We ran r2SCAN on Al6WO12 (R-3) and found that its K0 is 261 GPa, its shear elastic modulus is 171 GPa and its elastic modulus is 421 GPa.